Task: estimate the r2SCAN-D4//ωB97X-D3(BJ) result for the RuCl₂(NH₂) + Cl channel of gas-phase RuCl₃(NH₂) dissociation (remark: not checked against measurements).
Answer: bond strength (BDE, 0 K) 2.90 eV

Q: What does rev-vdW-DF2 give for I in place of one Si atom 1.4 Å below the Si-terminated MnP-type RhSi(011) surface (axes b < a < c) (remark: this method missed its lab check on pure metals; metastable, as the impurity lies over 1 eV lower away from the site)?
A: The I_Si defect formation energy with chemical potentials fixed by gas-phase HI minus ½ H₂ for I and the elemental solid for Si is 2.64 eV.

Task: estimate the r2SCAN result for a pair made of Sc substituting for Hf and C substituting for O (ScHf–CO) in hafnia (HfO₂) (Pca2₁) (charge -1, at a 3-fold site of O, C1 symmetry, local vibrational mode: the only one) (remark: the structure may be metastable in r2SCAN; may lie within the host's longitudinal optical band).
Answer: proportion of the vibrational mode's kinetic energy localised on the carbon of the defect 0.58 and mode kinetic energy fraction on O at 1.55 Å from the defect's C 0.13

Q: What does LAK on r2SCAN geometries give for an O atom (bonded to 3 In; 1.96 Å from the defect) at an O vacancy (charge +2; the missing O was bonded to 3 In; nearest metals In at 2.2 Å, In at 2.2 Å, In at 2.8 Å, In at 3.3 Å and In at 3.6 Å) in amorphous oxide of In and Zn in the atomic ratio 2:1 (remark: such values missed their lab check; a learned potential made the glass; includes a lasting rearrangement of the glass)?
A: The ¹⁷O quadrupole coupling C_Q (eQV_zz/h) is 5.45 MHz.

Task: estimate the r2SCAN result for N at the coincidence interface of Ru(0001) with O-terminated α-quartz SiO2(0001) (one solute atom per 0.82 nm², matched at 13:4 surface cells, rotated by 13.9°, SiO2 strained by -0.9% and -0.9%) (remark: not checked against measurements; an idealized interface, with no sites tried inside the SiO2).
Answer: impurity segregation energy at the preferred site with respect to an interstitial position in bulk Ru (negative = exothermic) -1.93 eV

Q: What does r2SCAN+rVV10//rev-vdW-DF2 give for the reaction CHCC* + O* → CCC* + OH* on the Mo(111) surface (remark: not checked against measurements)?
A: The ΔE_rxn (species adsorbed separately) is 1.19 eV.

Q: What does ωB97M-V//PBE0-D3(BJ) give for the gas-phase reaction CH3CH(CH3)NCH2 → CH3CHNCH2 + CH3 (remark: not checked against measurements)?
A: The ΔH_rxn at 298 K is 314.2 kJ mol⁻¹.

Q: What does HISS give for a pair made of Sn substituting for Si and Mg substituting for Si (SnSi–MgSi) in quartz (silicon dioxide) (P3₂21) (total magnetic moment 2 μB for q = +2 and 1 μB for q = +1, metastable configuration at q = +1) (remark: it has rearranged away from the named sites; the same atoms are lower as another defect; such values missed their lab check)?
A: The vertical emission energy for recombination of a conduction band electron with the defect in charge state +2 is 6.24 eV and the vertical photoionization energy for hole emission from charge state +2 is 2.73 eV.

Q: What does HSE06 on r2SCAN geometries give for an O atom (bonded to 2 Ga and 1 Zn; 3.44 Å from the defect) at an O vacancy (charge +2; the missing O was bonded to 2 In, 1 Ga and 1 Zn; nearest metals In at 2.3 Å, Zn at 2.5 Å, In at 3.0 Å, Ga at 3.3 Å and Ga at 3.4 Å) in amorphous phase of InGaZnO₄ (270 K/ps quench) (remark: such values missed their lab check; a learned potential made the glass; includes a lasting rearrangement of the glass)?
A: The ¹⁷O quadrupole coupling C_Q (eQV_zz/h) is 4.11 MHz.

Task: estimate the LDA result for layered hexagonal (held flat) AlN with Sc on 8.33% of the cation sites (clamped to the wurtzite phase's (0001) plane at +2% biaxial strain, one quasi-random Al44Sc4N48 cell) (remark: not checked against measurements).
Answer: cell parameter a 3.188 Å and lattice parameter c 4.274 Å

Task: estimate the r2SCAN result for an O atom (bonded to 2 In and 1 Ga; 3.85 Å from the defect) at interstitial H (charge -1; as H on metal; nearest metals In at 1.8 Å, Ga at 2.0 Å, Ga at 2.6 Å, Zn at 2.8 Å and In at 3.4 Å) in amorphous In-Ga-Zn oxide (In:Ga:Zn = 5:1:3) (remark: not checked against measurements; a learned potential made the glass; usually not the lowest form at this charge; without the cell's charged background, about 0.2 eV higher per unit of positive charge; with the core hole its sign may differ).
Answer: initial-state O 1s core-level shift (CLS) from the mean O binding energy in the defect-free film -0.72 eV and O 1s binding energy shift without final-state effects, relative to the same atom in the absence of the defect -0.36 eV

Q: What does r2SCAN+rVV10 give for the reaction SiMe3(NMe2) → SiMe3* + NMe2* (dissociative adsorption) on Pd(111) clean surface (lateral cell area of 1.05 nm²) (remark: this method missed its lab check on barriers; r2SCAN+rVV10's magnetism here may be an artefact)?
A: The activation energy from the adsorbed state is 1.23 eV, the ETS relative to separated reactants is -0.28 eV, the reverse barrier height Eb,rev is 0.66 eV and the overall barrier height, largest energy difference between any state and a later, higher one is 1.23 eV.